First-principles data

Calculations on an O atom (in O2; bonded to O, and to Ga of the surface) of reacted O3 (split into O2 (on As and Ga) and O (on As and Ga)) on clean In0.5Ga0.5As(110) slab (coverage 0.69 per nm²) with r2SCAN+rVV10 (remark: the alloy is an ordered stand-in; other products may be lower) yield a bond distance R(O–O) of 1.47 Å, a bond length between adsorbate O and surface Ga of 1.95 Å and a z − z(top heavy atom of the adsorbate-free surface) of -0.5 Å.